Calculated properties

formula & space group & theory & remark & result \\
\hline
La6RuSn2 & P-62m & r2SCAN+SOC & doubtful: it includes the strain energy of another functional's geometry & formation energy -0.58 eV per atom \\
Mg$_{2}$Pb$_{3}$GeSn$_{2}$Se$_{8}$ & C2/m & HSE06 & doubtful: it includes the strain energy of another functional's geometry & energy of mixing from MgPb2SnSe4 and MgGe2SnSe4 in the Cmmm structure 2.464 meV/atom \\